{"compound": "K2Pb2Si2O7", "space_group": "P-3m1", "method": "r²SCAN", "self-trapping energy for holes [eV]": 0.42, "depth of the hole polaron level [eV]": 1.26}
{"compound": "Ca7CdO8", "space_group": "P4/mmm, #123", "method": "r²SCAN", "self-trapping energy for holes [eV]": 0.12, "depth of the hole polaron level [eV]": 0.82}
{"compound": "Rb6SbTe5O11F7", "space_group": "P-1, #2", "method": "r2SCAN+rVV10", "self-trapping energy for holes [eV]": 1.36, "depth of the hole polaron level [eV]": 2.85}
{"compound": "K2SnCl4", "space_group": "Cc, #9", "method": "r2SCAN+rVV10", "self-trapping energy for holes [eV]": 1.16, "depth of the hole polaron level [eV]": 2.67}
{"compound": "Ca4Al6O12(O2)", "space_group": "R3m, #160", "method": "r²SCAN", "self-trapping energy for holes [eV]": 1.64, "depth of the hole polaron level [eV]": 3.21, "O-site self-trapped hole (STH) level above the valence band edge [eV]": 3.21}
{"compound": "Rb3NbO4", "space_group": "Pnma, #62", "method": "r²SCAN", "self-trapping energy for holes [eV]": 0.63, "depth of the hole polaron level [eV]": 1.52}
{"compound": "coesite (SiO2)", "space_group": "C2/c", "method": "r²SCAN", "self-trapping energy for holes [eV]": 0.60, "depth of the hole polaron level [eV]": 1.96}
{"compound": "CsCuCl2", "space_group": "I4/mcm, #140", "method": "r²SCAN", "self-trapping energy for holes [eV]": 0.57, "depth of the hole polaron level [eV]": 1.50}
{"compound": "Si3TeO9", "space_group": "P63/m", "method": "r²SCAN", "self-trapping energy for holes [eV]": 0.64, "depth of the hole polaron level [eV]": 1.99}
{"compound": "K2SbOF5", "space_group": "Cm", "method": "r2SCAN+rVV10", "self-trapping energy for holes [eV]": 1.44, "depth of the hole polaron level [eV]": 3.02}
{"compound": "Zn(OH)F", "space_group": "Pnma", "method": "r²SCAN", "self-trapping energy for holes [eV]": 0.53, "depth of the hole polaron level [eV]": 1.68}
{"compound": "SrSi4O9", "space_group": "P321, #150", "method": "r²SCAN", "self-trapping energy for holes [eV]": 0.98, "depth of the hole polaron level [eV]": 2.86, "O-site self-trapped hole (STH) level above the valence band edge [eV]": 2.86}
{"compound": "BeGaSiN3", "space_group": "Cc, #9", "method": "r²SCAN", "self-trapping energy for holes [eV]": 0.22, "depth of the hole polaron level [eV]": 1.51}
{"compound": "tetragonal YOCl", "space_group": "P4/nmm", "method": "r2SCAN+rVV10", "self-trapping energy for holes [eV]": 0.55, "depth of the hole polaron level [eV]": 1.48}
{"compound": "KSnCl3", "space_group": "P2_12_12_1, #19", "method": "r2SCAN+rVV10", "self-trapping energy for holes [eV]": 0.85, "depth of the hole polaron level [eV]": 2.19}
{"compound": "Ba2TiO3(O2)", "space_group": "P212121", "method": "r²SCAN", "self-trapping energy for holes [eV]": 1.13, "depth of the hole polaron level [eV]": 2.43}
{"compound": "NaAcS2", "space_group": "R-3m, #166", "method": "r2SCAN+rVV10", "self-trapping energy for holes [eV]": 0.20, "depth of the hole polaron level [eV]": 0.95}
{"compound": "Na2ZnSiO4", "space_group": "Pc", "method": "r²SCAN", "self-trapping energy for holes [eV]": 0.57, "depth of the hole polaron level [eV]": 1.68}
{"compound": "CaO2", "space_group": "Pa-3, #205", "method": "r²SCAN", "self-trapping energy for holes [eV]": 1.17, "depth of the hole polaron level [eV]": 2.70}
{"compound": "rhombohedral LaAlO3", "method": "r²SCAN", "self-trapping energy for holes [eV]": 0.35, "depth of the hole polaron level [eV]": 1.15}
{"compound": "Li2TcO3F3", "space_group": "P31m, #157", "method": "r²SCAN", "self-trapping energy for holes [eV]": 0.81, "depth of the hole polaron level [eV]": 2.06}
{"compound": "KGaO2", "space_group": "Pbca, #61", "method": "r²SCAN", "self-trapping energy for holes [eV]": 0.78, "depth of the hole polaron level [eV]": 1.97}
{"compound": "Ba2Si3O8", "space_group": "P2_1/c, #14", "method": "r²SCAN", "self-trapping energy for holes [eV]": 1.20, "depth of the hole polaron level [eV]": 2.71, "O-site self-trapped hole (STH) level above the valence band edge [eV]": 2.71}
{"compound": "zavaritskite (BiOF)", "method": "r²SCAN", "self-trapping energy for holes [eV]": 0.42, "depth of the hole polaron level [eV]": 1.43}
{"compound": "Na8Al6HSi6O26Br", "space_group": "P1", "method": "r²SCAN", "self-trapping energy for holes [eV]": 1.82, "depth of the hole polaron level [eV]": 3.69}
{"compound": "Hf7O13(TeO3)", "space_group": "P1, #1", "method": "r²SCAN", "self-trapping energy for holes [eV]": 0.82, "depth of the hole polaron level [eV]": 1.85}
{"compound": "hexagonal ErGaO3", "method": "r²SCAN", "self-trapping energy for holes [eV]": 0.97, "depth of the hole polaron level [eV]": 2.38}
{"compound": "Li31Cu(CN2)16", "space_group": "I-42m, #121", "method": "r²SCAN", "self-trapping energy for holes [eV]": 0.66, "depth of the hole polaron level [eV]": 1.33}
{"compound": "K6Si2H5S4Cl", "space_group": "I4, #79", "method": "r²SCAN", "self-trapping energy for holes [eV]": 0.85, "depth of the hole polaron level [eV]": 1.82}
{"compound": "Dy14In2O23(O2)", "space_group": "P1", "method": "r²SCAN", "self-trapping energy for holes [eV]": 1.14, "depth of the hole polaron level [eV]": 2.50}
{"compound": "BeAl2O4", "space_group": "Fd-3m", "method": "r²SCAN", "self-trapping energy for holes [eV]": 0.65, "depth of the hole polaron level [eV]": 2.12}
{"compound": "γ-LiBO2", "method": "r²SCAN", "self-trapping energy for holes [eV]": 0.89, "depth of the hole polaron level [eV]": 2.55}